Calculated properties

HSE06+D3(BJ)//r2SCAN+rVV10 run on Au_n cluster (n = 4) adsorbed on a 1T-phase SnS2 monolayer, lowest form found, unreacted with the surface (remark: the same calculation in r2SCAN+rVV10 missed its lab check) finished: E_b = (E_slab + n E_atom − E_cluster/slab)/n = 2.13 eV, E_frag (2 + 2 atoms, fragments adsorbed) = 1.27 eV
r2SCAN + one-dimensional multiphonon theory with HSE06 coupling run on wurtzite gallium nitride, Mg_Ga–Be_Ga center, net spin 1 μB at charge -1 and 0 μB at charge -2 (remark: the pair isn't bound at some charges; from an extrapolated curve; near or past the s-wave limit, so it only shows fast capture; such values missed their lab check badly, and real capture can be far faster) finished: σ_p(T = 300 K) for direct multiphonon capture of a hole at a defect of charge -2 = 1.1e-13 cm²
HISS run on α-alumina in #167, V_O–Y_Al center, net spin 1 μB at charge -1 and 0 μB at charge -2 (remark: the spin is unsure; a lower electronic state was found; such barriers missed their lab check, and real ones can be far lower) finished: classical electron capture barrier at charge -1 from the configuration coordinate diagram = 0.04 eV, nonradiative electron capture barrier in the Marcus approximation, charge state -1 before capture = 0.04 eV
r2SCAN+rVV10 run on amorphous SiOCN with 11 at.% H (Si40O40N18C10H14 model), reaction Si-O + CH3OH → Si-OCH3 + H-O of one molecule with one Si-O bond, at one 1.63 Å bond picked for a low transition state, with the attacked Si bonded to 4 O, and the leaving O to 2 Si at an angle of 156° to the bond, at the transition state (remark: the glass is a bond-switching model) finished: imaginary vibrational frequency with the remaining glass atoms frozen = 527 cm⁻¹, Si···O separation of the attacked centre and the leaving atom = 1.96 Å, distance of the molecule's oxygen atom from the attacked silicon atom = 1.79 Å, O(molecule)–H(transferred) distance = 1.27 Å, internuclear distance r from the migrating H to the leaving-group O = 1.15 Å
B3LYP-D4/C-PCM run on first transition state in the aqueous cleavage of the Si-Si bond of SiH(OH)2-SiH3 (a cluster model of silicon) by water (helped by NH3), 3 further explicit waters, etchant at 1 mol/L, associative path; at this point: Si-O forms finished: d(Si–Si) for the bond to the leaving group = 2.342 Å, imaginary frequency magnitude = 69 cm⁻¹, forming Si–O bond distance = 2.410 Å, ∠(incoming group···central atom–leaving group) = 77 °
optB86b-vdW on r2SCAN geometries run on NbC in Fm-3m, V on Nb's site, rich limits set by the pure elements or spontaneous vacancies, ignoring other compounds (remark: not checked against measurements) finished: solution energy of V under Nb-rich conditions, relative to bulk V = -0.57 eV, solution energy of V under C-rich conditions, relative to bulk V = -0.69 eV
B3LYP-D4/C-PCM with no outer waters run on [Pt(C2H6NO)(OH)3(H2O)] dissolved in water, octahedral, singlet, ligand bound by 1 alcohol O and 1 amine N; ligand, in any protonation state: ethanolamine finished: bond distance d(O–H) for the H with the most positive atomic charge = 0.976 Å, vibrational ZPE = 410.1 kJ/mol, CN_Pt = 6
r2SCAN run on HfO2:Lu (Pca2₁, 6.25% cation-site substitution, 1.56% of O sites vacant for charge balance), clamped to the polar phase's (001) plane at 0% biaxial strain, in its own lowest orientation, one quasi-random Hf30Lu2O63 cell (remark: not checked against measurements) finished: energy relative to the polar orthorhombic Pca2_1 film = 0.0 meV per formula unit
harmonic transition-state theory on optB88-vdW//rev-vdW-DF2 run on reaction N2H4* → 2 NH2* on Ru(10-15) precovered with 1.2 chd per nm², 1.69 nm² cell, chd: 1,3-cyclohexadiene (remark: the same calculation in rev-vdW-DF2 missed its lab check on clean surfaces' barriers) finished: log10 of the forward rate constant in s⁻¹ at 200 °C = 12.1, log10 of the forward rate constant in s⁻¹ at 300 °C = 12.3, log10 of the forward rate constant in s⁻¹ at 400 °C = 12.5, 300 °C reverse rate constant per site at unit coverages, log10(k/s⁻¹) = -10.6
r2SCAN on r2SCAN+rVV10 geometries run on clean Al(111), Cl atom (bonded to Al of the surface) of the adsorbed product of the step BCl3 → BCl2* + Cl*, coverage 0.91 per nm² (remark: the product may have lower forms) finished: Cl Bader charge (ground state) = -0.82 e, net Bader charge of the core-ionized chlorine atom, core-hole charge included = -0.10 e, Bader electrons gained by the adsorbate upon core-hole creation (overestimates the charge transfer) = 0.37
rev-vdW-DF2 run on atomic hydrogen adsorbed on the Mo(321) surface at a cyclopentadienyl precoverage of 2.4 nm⁻², 1.67 nm² cell (remark: this method missed its lab check on clean surfaces; the layer has a lower arrangement that the search missed) finished: formation energy referenced to gas-phase H2 = -0.70 eV
r2SCAN run on cubic indium oxide, Ti_In–Si_In center, charge +2, on the In site with 6 O at 2.13 to 2.23 Å, atom: Ti with 6 O at 1.85 to 2.35 Å, part of the defect finished: net Bader charge on Ti in the ground state = 2.29 e
PBEsol ΔSCF on r2SCAN+rVV10 geometries run on hydroxylated β-Ga2O3(010), with 5.8 terminal OH and 5.8 bridging OH per nm², C atom (in C4H10GaO3; bonded to 3 H and C) of the adsorbed product of the step O-GaEt2* + O3 → O-GaEt(CH2CH2-OOOH)* (earlier: GaEt3 binds at O-H and loses Et as C2H6), coverage 0.73 per nm² (remark: its lab check passed, but had no case like this; the product may have lower forms) finished: E_B(C 1s) (adsorbate-free surface E_vac = 0, calibrated to one experimental line) = 289.54 eV
r2SCAN-D4//ωB97X-D3(BJ) run on ligand-exchange pathway from WOF4 + SiH2I2 to WOF3I + SiH2FI in the gas phase (remark: not checked against measurements) finished: activation enthalpy at 298 K relative to the separated reactants on the singlet surface = 51.8 kJ/mol
r2SCAN+rVV10 on rev-vdW-DF2 geometries run on clean Pd(111), ordered monolayer of the amine C10H6F17N (R-NH2 → RNH2*, R = 1H,1H,2H,2H-perfluorodecyl), 2.54 molecules per nm², 1 per cell (remark: not checked against measurements; r2SCAN+rVV10's magnetism here may be an artefact) finished: monolayer formation energy per molecule from the uncoated substrate and the vapor (negative values favorable) = -2.14 eV, work function of the unfunctionalized surface = 5.34 eV
RPBE//rev-vdW-DF2 run on reaction Pt(CH3)2(cod)(g) + (CH3)3CNH2(g) → Pt(s) + CH3C(CH2)NH2(g) + 11/2 C2H4(g), cod: 1,5-cyclooctadiene (remark: this method missed its lab check, putting depositions too far uphill) finished: electronic energy change of the reaction, ΔE = 2.41 eV, free energy change of the reaction at 200 °C, 1 bar of each gas = -1.71 eV, free energy change of the reaction at 300 °C, 1 bar of each gas = -2.49 eV, free energy change of the reaction at 400 °C, 1 bar of each gas = -3.25 eV
r2SCAN run on amorphous gallium zinc oxide with an atomic Ga:Zn ratio of 1:1, Zn atom (bonded to 4 O; 3.92 Å from the defect) at an O vacancy (charge 0; the missing O was bonded to 2 Ga and 1 Zn; nearest metals Ga at 1.7 Å, Zn at 1.9 Å, Ga at 2.9 Å, Ga at 3.0 Å and Ga at 3.6 Å) (remark: such values missed their lab check; a learned potential made the glass; includes a lasting rearrangement of the glass) finished: QCC C_Q for Zn-67 = 15.1 MHz, asymmetry parameter of the nuclear quadrupole interaction = 0.81
r2SCAN with semicore states run on amorphous indium gallium oxide with an atomic In:Ga ratio of 1:2, O atom (bonded to 2 In and 2 Ga at 1.91 to 2.48 Å), defect-free, quenched sample 4 (remark: such values missed their lab check; a learned potential made the glass) finished: ¹⁷O quadrupolar coupling constant C_Q = 3.33 MHz
HSE06 ΔSCF on r2SCAN+rVV10 geometries run on SiO2(101) (α-cristobalite, single SiOH: 4.9 nm⁻²), Ga atom (in C2H6Ga; bonded to H and C, and to 2 O of the surface) of the adsorbed product of the step O-GaEt2* → O-GaHEt* + CH2=CH2 (earlier: GaEt3 binds at O-H and loses Et as C2H6), coverage 0.61 per nm² (remark: its lab check passed, but had no case like this; its calibration, in a metal, may not carry over; the product may have lower forms) finished: E_B(Ga 2p3/2) (adsorbate-free surface E_vac = 0, calibrated to one experimental line) = 1123.27 eV
r2SCAN run on amorphous Ga-Zn oxide (Ga:Zn = 1:2), O atom (bonded to 4 Zn; 3.31 Å from the defect) at an O vacancy holding one H (charge +1; as H on metal; the missing O was bonded to 1 Ga and 2 Zn; nearest metals Ga at 1.8 Å, Zn at 1.9 Å, Zn at 2.4 Å, Zn at 3.3 Å and Zn at 3.4 Å) (remark: such values missed their lab check; a learned potential made the glass) finished: ¹⁷O quadrupolar coupling constant C_Q = -1.80 MHz, asymmetry parameter of the nuclear quadrupole interaction = 0.58
HSE06 run on monoclinic HfO2 in P21/c, Mg on Hf's site next to Nb on Hf's site, charge 0, spin 1/2, about C1 symmetry, nucleus: O with 1 Mg at 2.17 Å and 2 Hf at 2.17 to 2.23 Å, with the most spin (remark: this charge is never the stable one) finished: ¹⁷O principal hyperfine coupling constant (smallest in magnitude) = 81.5 MHz, principal component of A(¹⁷O) with the second-largest magnitude = 82.2 MHz, oxygen-17 hyperfine interaction tensor eigenvalue farthest from zero = -297 MHz, core correction A_1c to the ¹⁷O Fermi-contact hyperfine coupling = 107 MHz
r2SCAN-D4/SMD//B3LYP-D4 run on Si–O bond scission in aqueous Si(OSiH3)2Cl-OSiH3, a molecular model of SiO2, by H2O with the aid of H3PO4, 3 further explicit waters, etchant at 1 mol/L, associative path (remark: this method missed its lab check; the change with temperature is unreliable; a structure keeps a stray imaginary mode) finished: lg(k/s⁻¹) per bond from Eyring theory at 80 °C and c(etchant) = 1 mol/L = 2.4, lg(k/s⁻¹) per bond from Eyring theory at 160 °C and c(etchant) = 1 mol/L = 2.3
DD-r2SCAN run on cubic Y2O3 in Ia-3, Ti on Y's site, in its lowest form at each charge (remark: not checked against measurements) finished: trap level E_t − E_v (+/0) = 4.22 eV, pressure dependence of the (+1/0) level above E_V, d(E_T − E_V)/dP = 30 meV/GPa, ∂(E_CBM − ε(+1/0))/∂P = -1 meV/GPa
PBEsol on r2SCAN geometries run on InGaAs2, recoiling Ga atom, CuAu-ordered zinc blende structure, bonded to 4 As, 144-atom cell at 0 K, kicked along [0.33 -1 -0.5], 25° from pointing at a bonded neighbour, on a line that passes 1.0 Å from the As atom 2.3 Å ahead, one trajectory after a recoil of 11.9 eV (remark: not checked against measurements) finished: trajectory's peak potential energy above that of the defect-free crystal = 8.48 eV